An O atom (bonded to 2 In, 1 Ga and 1 Zn; 2.70 Å from the defect) at interstitial H (charge +1; as a hydroxyl; nearest metals Zn at 2.4 Å, In at 2.5 Å, In at 2.6 Å, In at 2.7 Å and In at 2.7 Å) in amorphous mixed oxide of indium, gallium and zinc in the atomic proportions 4:1:1 was studied in LAK on r2SCAN geometries (remark: such values missed their lab check; a learned potential made the glass), where its ¹⁷O QCC (C_Q) equals -2.10 MHz.

Within ωB97M-V//ωB97X-D3(BJ), loss of O⁻ from gaseous OsOF$_{3}$⁻ to give OsF$_{3}$ (remark: not checked against measurements; unsure, as CCSD(T) disagrees) is found to have a reaction energy for dissociation at 0 K of 7.17 eV.

NaCl-type AlN with Nd substituting 8.33% of the cations (0 GPa, Al$_{44}$Nd$_{4}$N$_{48}$ quasirandom supercell, single configuration) was studied in r2SCAN+rVV10, where its average Bader charge per Al atom equals 2.52 e, its average Bader charge per Nd atom equals 1.87 e and its average Bader charge per N atom equals -2.47 e.

ZrCo$_{2}$Si$_{2}$ [I4/mmm] (r²SCAN geometry) was studied in DFT-PBEsol, where its product of bulk resistivity and electron mean free path for current along a, with constant mean free path equals 16.2 ×10⁻¹⁶ Ω m², its ρ₀λ product along c (constant mean free path approximation) equals 8.33 ×10⁻¹⁶ Ω m² and its ρλ product (constant mean free path, from the direction-averaged conductivity) equals 12.3 ×10⁻¹⁶ Ω m².

The interstitial-interstitial H–O complex in copper (Cu) [Fm-3m] (supercell: 108 sites, separation: 4.40 Å, shared host neighbors: none, Cu neighbors: 6 for H, 6 for O) was studied in PBEsol on rescaled r2SCAN geometries (remark: not checked against measurements), where its binding energy (positive for attraction) equals 0.009 eV.

the reaction H2* + Br* → HBr* + H* on Si-terminated TiSi(210) (axes b < c < a) was studied in harmonic transition-state theory on rev-vdW-DF2 (remark: this method missed its lab check on barriers), where its log₁₀(k$_{1}$/s⁻¹), forward step, per site with θ = 1 for each adsorbed reactant, T = 200 °C equals -2.0, its log₁₀(k$_{1}$/s⁻¹), forward step, per site with θ = 1 for each adsorbed reactant, T = 300 °C equals 0.7, its log₁₀(k$_{1}$/s⁻¹), forward step, per site with θ = 1 for each adsorbed reactant, T = 400 °C equals 2.6 and its log10(k$_{rev}$/s⁻¹) at 300 °C, per site at unit coverages equals 10.5.

Within r2SCAN+rVV10, the reaction AlMe3 → C3H8Al* + H* (by C-H scission; AlMe3 = trimethylaluminium) at a full inhibitor layer of (dimethylamino)trimethylsilane (bound by SiMe3(NMe2) → SiC5H14N* + ½ H2; 2.0 per nm²) on bare W(110) (1.48 nm² cell) (remark: not checked against measurements; other bonds change too; the top may be a constrained point on the way into the layer) is found to have an E$_{TS}$ relative to the separated reactants of -0.24 eV and a shift of the transition-state energy by the inhibitor, inhibited less uninhibited surface, each at its best site of 1.57 eV.

A substitutional Gd impurity at the Mg site in magnesium oxide (MgO) (defect charge of +1) was studied in DFT-r2SCAN, where its diagonal element of the isotropic on-site force-constant matrix of Gd equals 24.0 eV/Å².

S migration by the interstitial mechanism in HfO2 [Pca21] (path: the lowest for long-range travel along one line, charge -2) was studied in DFT-PBEsol (remark: a rival form or path lies close; not checked against measurements), where its activation volume for migration (positive when the barrier increases with pressure) equals -0.4 Å³, its strain derivative of the migration barrier for biaxial strain in the (001) plane (tensile positive) equals 38 meV/% and its strain coefficient of the migration energy under uniaxial tension along [100] equals -25 meV/%.

Within r2SCAN-D4//PBE0-D3(BJ), the gas-phase reaction Hf(OMe)3(SMe) → Hf(OMe)3 + SMe (remark: not checked against measurements) is found to have a bond dissociation energy at 298 K (as an enthalpy) of 356.1 kJ mol⁻¹.

Cu interstitial at the (111) intrinsic stacking fault in zinc selenide (ZnSe) [F-43m] (defect charge of +1) was studied in DFT-r2SCAN, where its Bader charge on Cu at the most stable fault site equals 0.33 e, its nearest-neighbour distance of Cu at the lowest-energy site in the fault equals 2.383 Å, its net atomic charge of Cu from Bader analysis, far from the fault equals 0.39 e and its Cu nearest-neighbour distance far from the fault plane equals 2.481 Å.

Within transition-state theory on rev-vdW-DF2//r2SCAN+rVV10, the reaction Hf(MeCp)2Me(OMe) → C14H19HfO* + H* (by C-H scission; Hf(MeCp)2Me(OMe) = methoxo(methyl)bis(methylcyclopentadienyl)hafnium) at a full inhibitor layer of butylphosphonic acid (bound by BuPO3H2 → PC4H10O3* + ½ H2; 5.7 per nm²) on bare Ru(0001) (1.57 nm² cell, gas at 10 Pa) (remark: not checked against measurements; a surface atom is drawn up, over an unknown barrier; from a constrained structure, not a true saddle; the final products' energy is unknown; the reference layer relaxed to a lower form; with estimated vibrations) is found to have a log10 of the site-normalised net rate (s⁻¹) at 150 °C, parallel reactions not considered of -91.4, a log10 of the site-normalised net rate (s⁻¹) at 250 °C, parallel reactions not considered of -74.8 and a log10 of the site-normalised net rate (s⁻¹) at 350 °C, parallel reactions not considered of -63.5.

Within DFT-HSE06, C on O's site with added H near the interface of amorphous SiO2 on amorphous InGaZnO4 (model 2) (1.7 Å into the amorphous SiO2 from interface 1) (remark: one site in one model; the passivant doesn't stay bonded at the defect; includes a wider rearrangement of the stack; an unsure charge correction; this method missed its lab check) is found to have a (+4/+3) charge transition level above the a-InGaZnO$_{4}$ VBM of 1.05 eV.

YCuAl [P-62m] (r2SCAN structure) was studied in DFT-PBEsol, where its product of bulk resistivity and electron mean free path for current along a, with constant mean free path equals 16.8 ×10⁻¹⁶ Ω m², its ρ₀λ product along c (constant mean free path approximation) equals 11.6 ×10⁻¹⁶ Ω m² and its ρλ product (constant mean free path, from the direction-averaged conductivity) equals 14.6 ×10⁻¹⁶ Ω m².

Within PBE0-D3(BJ)//ωB97X-D3(BJ), the gas-phase electron-impact ion-pair formation HOCH$_{2}$CH$_{2}$OH + e⁻ → CH$_{2}$OH⁺ + CH$_{2}$OH⁻ + e⁻ (parent molecule: ethylene glycol) (remark: not checked against measurements) is found to have a thermochemical threshold at 0 K of 11.49 eV.

the He + Be system (two neutral atoms in free space) (in the lowest electronic state located) was studied in scalar-relativistic r2SCAN, where its ΔE from the lowest to the next-lowest electronic configuration found at R = 1.5 Å equals 0.93 eV.

Within DFT-r2SCAN, Au on Si's site in 4H-SiC [P63mc] (on the hexagonal site of Si, net spin 2 μB at charge +1 and 3 μB at charge 0) (remark: such barriers missed their lab check, and real ones can be far lower) is found to have a nonradiative hole capture barrier in the Marcus approximation, charge state 0 before capture of 0.01 eV.

Within DFT-r2SCAN, an O atom (bonded to 1 In, 1 Ga and 1 Zn; to 1 In, 1 Ga and 2 Zn without the defect; 3.62 Å from the defect) at interstitial H (charge -1; as a hydroxyl; nearest metals Ga at 2.3 Å, Zn at 2.4 Å, Zn at 2.5 Å, Zn at 2.5 Å and In at 3.1 Å) in amorphous mixed oxide of indium, gallium and zinc in the atomic proportions 1:1:2 (remark: not checked against measurements; a learned potential made the glass; it may ionize in a larger cell; metals trap two of the electrons, and in HSE06 such forms are almost never as stable as charge +1; without the cell's charged background, about 0.2 eV higher per unit of positive charge; with the core hole its sign may differ) is found to have an O 1s BE shift (initial state only) vs. mean O BE of the defect-free film of -0.61 eV and an initial-state ΔBE(O 1s) vs. the same atom without the defect of -0.04 eV.

Within DFT-r2SCAN, an In atom (neighbours O at 2.09, 2.12, 2.21, 2.22, 2.24 and 2.25 Å; nearest metal Zn at 2.97 Å; 6.19 Å from the defect) at an O vacancy (charge +1; the missing O was bonded to 2 Ga and 1 Zn; nearest metals Ga at 2.3 Å, Zn at 2.7 Å, Ga at 3.2 Å, Ga at 3.3 Å and Zn at 3.5 Å) in InGaZnO$_{4}$ in the amorphous phase (remark: not checked against measurements; a learned potential made the glass; this method's Ga and In couplings were 30 to 70% too small in two measured radicals; the isotropic part lacks core polarization; this form is never the stable one in HSE06) is found to have a ¹¹⁵In isotropic hyperfine coupling constant of 33.9 MHz, a ¹¹⁵In hyperfine coupling tensor principal component (smallest in magnitude) of 33.3 MHz, a principal value of A(¹¹⁵In) with the second-largest magnitude of 33.3 MHz and a largest-magnitude eigenvalue of the In-115 hyperfine matrix of 35.2 MHz.

phosphorus replacing one titanium atom 4.2 Å below the silicon-terminated (021) face of C49-TiSi$_{2}$ (axes a < c < b, P relaxes off the site) was studied in BEEF-vdW on rescaled rev-vdW-DF2 geometries (remark: the same calculation in rev-vdW-DF2 missed its lab check on pure metals; the real surface would probably be partly covered by its own adatoms; reference state: metastable, as a structure with a displaced host atom lies over 1 eV lower), where its E$_{segr}$ from a like site at 4.5 Å depth to this site (negative if exothermic) equals -0.37 eV.

Within HISS, a Ge dangling bond back-bonded to three Ge atoms near the GeO$_{2}$/Ge(001) interface (model 2) (Ge side of interface 1, d = 2.3 Å) (remark: one site in one model; shallow levels aren't counted) is found to have a q(E$_{F}$ = E$_{VBM}$), Ge of 0.00 e and a stable charge state with the Fermi level at the conduction band minimum of Ge of -1 e.

Within PBEsol on r2SCAN geometries, HfC [Fm-3m] is found to have a formation energy from the elements (against diamond) of -1.00 eV atom⁻¹.

Within r2SCAN+rVV10, an unsupported (100) nanosheet of 6 cation layers taken from the θ polymorph of Al$_{2}$O$_{3}$ (C2/m) (lattice allowed to relax in the film plane, areas evaluated as cut, nothing adsorbed, axes of the 11.8 × 2.9 × 5.6 Å cell) (remark: this method missed its lab check) is found to have a bulk-referenced out-of-plane strain between cation planes 1 and 2 (labeled from the surface, two-face average) of 0.6 %, a bulk-referenced out-of-plane strain between cation planes 2 and 3 (labeled from the surface, two-face average) of 0.4 % and a bulk-referenced out-of-plane strain between cation planes 3 and 4 (labeled from the surface, two-face average) of 0.7 %.

Within PBE0-D3(BJ), gaseous MgClI is found to have an interatomic distance between the central magnesium atom and the chlorine atom of the ligand of 2.171 Å, an interatomic distance between the central magnesium atom and the iodine atom of the ligand of 2.524 Å, a central Mg atomic charge from intrinsic atomic orbitals of 1.51 e and an atoms-in-molecules (AIM) charge of the central Mg atom of 1.65 e.